Computed values

the gas-phase dissociative ionization e⁻ + nPrNH2 → nPr⁺ (rearranged) + NH2 + 2 e⁻ (parent molecule: propylamine) was studied in PBE0-D3(BJ)//ωB97X-D3(BJ), where its 0 K thermochemical limit for the reaction equals 10.70 eV.
Within r²SCAN ΔSCF on r²SCAN+rVV10 geometries, a C atom (in a molecule with no bond to the surface; bonded to 3 H and C; one of 2 alike) of intact adsorbed acetylacetone (enol) on amorphous SiO₂ with 4.1 OH groups/nm² (adsorbed at an areal density of 0.69/nm²) (remark: its lab check passed, but had no case like this; one small patch, and a learned potential made the glass; the surface is metastable, as it has a lower form) is found to have a C 1s core-electron binding energy (CEBE) from the adsorbate-free substrate's vacuum level on a scale anchored to one measured line of 290.63 eV.
Within PBEsol + Landauer transport, the Ti-terminated C49 TiSi2(010) / 8 O atoms per nm² / Si2-terminated C49 TiSi2(010) junction (listed from the bottom up, close-packed rows parallel) (remark: the same calculation in r2SCAN missed its lab check on sharp joins of pure metals; an idealized interface; may not be converged; a lower structure may exist) is found to have a RA of 11.4 fΩ m², a mean electron reflectance of 71.8 % and a ballistic Landauer conductance per unit area of 0.06287 ×10¹⁵ S/m².
Within CCSD(T)//ωB97X-D3(BJ), the SbCl₂ + Br channel of gas-phase SbCl₂Br dissociation (remark: not checked against measurements) is found to have a bond dissociation energy at 0 K of 2.77 eV.
Within r2SCAN, V_O–2F complex near the interface of a-Al₂O₃ on a-In₃GaZn₂O₈ (0.4 Å from interface 1 on the amorphous In₃GaZn₂O₈ side) (remark: one site in one model; shallow levels aren't counted) is found to have a thermodynamically stable charge state for all Fermi levels in the gap of amorphous In₃GaZn₂O₈ of 0.00 e.
Within LDA, Pca2₁ HfO₂ with 12.5% Sn on the cation sites (fully relaxed, single Hf₂₈Sn₄O₆₄ SQS) (remark: not checked against measurements) is found to have a ⟨ε_∞⟩ of 5.15.
Within RPBE//rev-vdW-DF2, the reaction MoO(acac)* → MoO* + acac* on Mo(111) (acac: acetylacetonate) (remark: only an estimate, as no saddle converged) is found to have a forward activation barrier from the adsorbed reactant of 0.75 eV.
F on O's site in amorphous In-Ga-Zn oxide (In:Ga:Zn = 2:1:3) (charge +1, as a fluoride ion, with F bonded to Ga at 1.84 Å, Zn at 2.04 Å, Zn at 2.48 Å) was studied in r2SCAN (remark: a learned potential made the glass), where its highest harmonic frequency from a partial Hessian of the defect atoms only equals 512 cm^-1 and its net atomic charge of that F from Bader analysis equals -0.79 e.
splitting of CH₂C(O)N* into co-products CH₂* and NCO* on the (111) face of copper was studied in harmonic transition-state theory on rev-vdW-DF2 (remark: this method missed its lab check on barriers), where its log10 of the rate constant of the forward reaction in s⁻¹ at 200 °C equals 6.4, its log10 of the rate constant of the forward reaction in s⁻¹ at 300 °C equals 7.7, its log10 of the rate constant of the forward reaction in s⁻¹ at 400 °C equals 8.7 and its log10 of the reverse rate constant in s⁻¹ at 300 °C, per site at unit coverages equals 3.2.
Within r²SCAN+rVV10, single Ru atom on freestanding pristine monolayer 1H-MoTe₂ (in its adsorbed configuration) is found to have a QTAIM charge of Ru of -0.09 e, a Hirshfeld spin moment of Ru of 1.34 μ_B, a M_tot of 2 μ_B, a closest Ru–Te distance of 2.50 Å and a closest Ru–Mo distance of 2.84 Å.
Within PBEsol (partly with r²SCAN force constants) + T-matrix and Boltzmann transport, Sb_P in indium monophosphide (N_defect = 1E+20 cm-3, zero defect charge) (remark: the same calculation in r2SCAN missed its lab check) is found to have a LTC at room temperature with the defect modelled solely by its mass difference ΔM of 28.1 W/mK and a LTC at room temperature with the defect modelled solely by changes in interatomic force constants of 35.1 W/mK.
Within scalar-relativistic r²SCAN, the Li–Xe pair (neutral atoms, isolated) (lowest electronic state found, classical scattering, repulsive part of the potential, Xe projectile on a stationary Li target, lab-frame energy) (remark: not checked against measurements) is found to have a −(1/N)(dE/dx)_n at E = 1992 eV of 479 eV Å², a −(1/N)(dE/dx)_n at E = 5975 eV of 722 eV Å², a −(1/N)(dE/dx)_n at E = 19918 eV of 992 eV Å² and a −(1/N)(dE/dx)_n at E = 59755 eV of 1170 eV Å².
TiO₂:P,N (rutile, 2 P_Ti + 2 N_O in 8 f.u.) (lowest-energy config. found, stress σ = 0, s.g. C2) was studied in DD-PBE0 on r²SCAN+rVV10 geometries (remark: not checked against measurements; the rutile cell is partly reconstructed), where its calculated E_gap equals 3.61 eV.
Zn₃Y (Pnma) (geometry optimized at the r²SCAN level, axis convention b < a < c) was studied in r²SCAN + spin-orbit coupling, where its ballistic-limit conductance per cross-sectional area, current crossing the (001) plane equals 0.318 ×10¹⁵ S/m², its ballistic-limit conductance per cross-sectional area, current crossing the (100) plane equals 0.422 ×10¹⁵ S/m², its ballistic-limit conductance per cross-sectional area, current crossing the (010) plane equals 0.486 ×10¹⁵ S/m², its ballistic-limit conductance per cross-sectional area, current crossing the (110) plane equals 0.471 ×10¹⁵ S/m², its ballistic-limit conductance per cross-sectional area, current crossing the (101) plane equals 0.429 ×10¹⁵ S/m² and its ballistic-limit conductance per cross-sectional area, current crossing the (011) plane equals 0.473 ×10¹⁵ S/m².
Within r²SCAN+rVV10, Sr-doped, O-deficient tetragonal Hf₀.₅Zr₀.₅O₂ (P42/nmc) with Sr on 6.25% of cation sites and compensating vacancies on 3.12% of O sites (0% biaxial strain relative to the polar phase's (111) plane, lowest-energy orientation for this phase, one Hf₁₅Zr₁₅Sr₂O₆₂ SQS cell) (remark: the tetragonal cell is distorted, and is tetragonal only on average) is found to have an effective coordination number of Sr of 7.3, an average bond distance of Sr to its bonded neighbors of 2.495 Å, an effective coordination number of Hf of 6.7, an average bond distance of Hf to its bonded neighbors of 2.134 Å, an effective coordination number of Zr of 6.7 and an average bond distance of Zr to its bonded neighbors of 2.155 Å.
Within ωB97M-V//ωB97X-D3(BJ), the gas-phase ion-pair formation e⁻ + TiF3(NH2) → TiF2(NH2)⁺ + F⁻ + e⁻ (remark: not checked against measurements) is found to have a 0 K thermochemical limit for the reaction of 10.52 eV.
the aqueous conversion of [Pb(C2H4O7P2)(H2O)]²⁻ (distorted pyramidal, with the ion at the apex, singlet, ligand bound by 3 phosphoryl O, protonated at alcohol O) to [Pb(C2H4O7P2)(H2O)2]²⁻ (seesaw, singlet, ligand bound by 2 phosphoryl O, protonated at alcohol O) (balanced by liquid water; ligand, in any protonation state: 1-hydroxyethane-1,1-diphosphonate) was studied in LC-ωPBE-D3(BJ)/SMD//B3LYP-D4 with no outer waters (remark: not checked against measurements), where its ΔG° at 25 °C equals 11.2 kJ mol⁻¹.
Within rev-vdW-DF2, an adlayer of chd on Al-terminated RuAl(100) (1.07 nm² cell, chd: 1,3-cyclohexadiene) is found to have a work function Φ at 0.9 nm⁻² of 3.47 eV, a mean net charge per adsorbate from Bader analysis, coverage 0.9 per nm² of -1.58 e, a work function Φ at 1.9 nm⁻² of 3.54 eV, a mean net charge per adsorbate from Bader analysis, coverage 1.9 per nm² of -1.56 e, a work function Φ at 2.8 nm⁻² of 3.65 eV and a mean net charge per adsorbate from Bader analysis, coverage 2.8 per nm² of -1.54 e.
Within r²SCAN+rVV10, HfCl₄ on the bare tungsten (110) surface (intact molecule, surface coverage 0.88 nm^-2) is found to have a net charge of the adsorbed species by Bader partitioning of -0.65 e and a Φ(with adsorbate) − Φ(without adsorbate) of 0.20 eV.
Within PBE0-D3(BJ)/SMD//B3LYP-D4, the silicon nitride wet-etch step in which water, aided by H₃PO₄, cleaves the Si-N bond of the model cluster Si(NHSiH₃)₂(NH₂)-NH₂ in aqueous solution (explicit solvation by 3 further H2O, 1 mol dm⁻³ etchant, by an associative mechanism) (remark: this method missed its lab check) is found to have a relative Gibbs energy of intermediate 3 (adduct, 25 °C, separated reactants = 0) of -17.8 kJ mol⁻¹, a ΔG(TS4) vs. separated reactants (H transfer, 25 °C) of -25.5 kJ mol⁻¹, a G(INT4, adduct) − G(separated reactants) at 25 °C of -35.0 kJ mol⁻¹, a Gibbs free energy at 25 °C of the fifth transition structure (breaking Si–O bond) referenced to the infinitely separated reactants of -3.5 kJ mol⁻¹, a Gibbs free energy of the fifth intermediate (adduct) relative to the separated reactants at 25 °C of -51.4 kJ mol⁻¹ and a free energy of the sixth transition state (Si-N bond breaking) relative to the isolated reactants at 25 °C of -18.9 kJ mol⁻¹.
Within PBE0-D3(BJ)//ωB97X-D3(BJ), the gas-phase reaction e + Sr(OH) → OH⁺ + Sr + 2e (remark: not checked against measurements) is found to have a 0 K thermochemical limit for the reaction of 17.03 eV.
Within PBE0-D3(BJ), the gas-phase reaction SeH(NEt2) → SeH + NEt2 (remark: not checked against measurements) is found to have a bond dissociation energy at 298 K (as an enthalpy) of 191.8 kJ mol⁻¹ and a ΔS_rxn at 298 K and 1 bar of 164 J/(mol K).
solid-phase HfCl₄ (P2/c chain phase, primitive cell of 2 formula units) was studied in PBE0-D4//rev-vdW-DF2 (remark: the same calculation in rev-vdW-DF2 missed its lab check on differences between like compounds; melting and decomposition are ignored), where its log10(p_vap/Pa) at 25 °C equals -0.3, its log10(p_vap/Pa) at 75 °C equals 1.9, its log10(p_vap/Pa) at 125 °C equals 3.5, its log10(p_vap/Pa) at 175 °C equals 4.7 and its equilibrium sublimation temperature at p = 1 Torr equals 356 K.
Within r²SCAN+rVV10, a freestanding (011)-oriented ZrO₂ thin film 8 cation layers thick, cut from the ferroelectric orthorhombic Pca2_1 phase (polar direction c, surface excess of 3 O per 38 Å² on each side, as peroxo species) (remark: not checked against measurements) is found to have an interlayer relaxation between cation layers 1 and 2 relative to the bulk (numbered from the positive polar surface) of -7.1 %, an interlayer relaxation between cation layers 2 and 3 relative to the bulk (numbered from the positive polar surface) of 5.3 %, an interlayer relaxation between cation layers 3 and 4 relative to the bulk (numbered from the positive polar surface) of -1.2 %, an interlayer relaxation between cation layers 4 and 5 relative to the bulk (numbered from the positive polar surface) of 2.6 %, an interlayer relaxation between cation layers 5 and 6 relative to the bulk (numbered from the positive polar surface) of -1.6 % and an interlayer relaxation between cation layers 6 and 7 relative to the bulk (numbered from the positive polar surface) of 8.1 %.
A Si atom (bonded to 4 C at 1.88 to 1.89 Å; 6.4 Å into the 4H-SiC from the interface at the C face (000-1) of 4H-SiC) in a stack of nitrided SiO₂ on the 4H-SiC{0001} faces was studied in HSE06 (remark: one small model of the interface), where its Si IAO charge (ground state) equals 1.07 e.
Al on Ga's site at the coherent twin boundary on (111) in GaSb (F-43m) (a rotation twin, charge 0) was studied in r2SCAN (remark: not checked against measurements), where its E_seg at the site nearest the fault plane, negative for binding equals -0.004 eV, its ΔE_seg (most favorable site near the fault, negative = segregation favored) equals -0.008 eV and its change in fault energy per 1% of sites, estimated for a dilute random solid solution equals -0.1 mJ/m².
Within HSE06 on r²SCAN geometries, a single interstitial Ru atom in a-Zn₂SiO₄ (E_F = (E_VBM + E_CBM)/2) (remark: not checked against measurements; a learned potential made the glass) is found to have an equilibrium charge state of 3 e.
Within PBEsol (partly with r²SCAN force constants) + T-matrix and Boltzmann transport, Gd_Si in 3C-carborundum (F4̄3m) (defect charge -1, conc. 1E20 cm-3, temp. 300 K, relaxation-time approx., w/o free-carrier scattering) (remark: the same calculation in r2SCAN missed its lab check on dopants that give free carriers; the defect's scattering is probably a little low; from a small supercell, whose images affect the defect strongly) is found to have a phonon frequency f_50 at 50% of the accumulated κ_ph of 6.0 THz and a phonon mean free path ℓ at which the normalised accumulated κ is 50% of 81 nm.
Within r²SCAN+rVV10, the etch step *AlF + *N + HF(g) + HF(g) → *AlF-F + *N-H + HF(g) (HF splitting its H-F bond over AlF and N, with a second HF as the proton's relay) on AlN(101̄0) with all outermost Al and N atoms singly capped by F and H respectively (0.93 nm² supercell) (remark: not checked against measurements) is found to have a co-adsorption energy of the two reactant molecules (negative if bound) of -1.16 eV, a ΣE(isolated products) − ΣE(isolated reactants) of -0.03 eV, a reaction energy before product desorption (relative to isolated reactants) of -0.57 eV and a desorption energy E_des of the volatile product of 0.54 eV.
An In atom (bonded to 6 O at 2.06 to 2.35 Å) in a-InGaO (In:Ga = 2:1) (quenched structure 2, no defects) was studied in HSE06 on r²SCAN geometries (remark: such values missed their lab check, which had only other elements; a learned potential made the glass), where its ¹¹⁵In NMR quadrupolar coupling parameter C_Q equals 116 MHz.
a freestanding (010)-oriented HfO₂ thin film 4 cation layers thick, cut from the ferroelectric orthorhombic Pca2_1 phase (polar axis ∥ c, adsorbate-free) was studied in HSE06 on r²SCAN+rVV10 geometries (remark: this method missed its lab check; it may have no barrier to the lower form; only metastable; the k-mesh can miss a band edge), where its IP (bulk VBM, average of both sides) equals 8.60 eV.
Within PBEsol on r²SCAN geometries, the recoil ejection of Si from the surface of bare Si(111), with adatoms and rest atoms (2×2) (kick along the outward normal to the Si atom, which has 3 Si-Si bonds to the surface and lies 0.70 Å below the highest atom, 1.54 nm² cell at 0 K) (remark: the same calculation in r2SCAN missed its lab check on differences between elements' cohesive energies) is found to have a frozen-geometry removal energy E_rem of neutral Si of 6.74 eV.